Simulation summary

formula & symmetry & theory & V/N [Å³ per atom] \\
\hline
tetragonal XeF2 & I4/mmm & r2SCAN+D4 & 21.0 \\
cubic La2Mn2O7 & Fd-3m & r2SCAN+U & 12.4 \\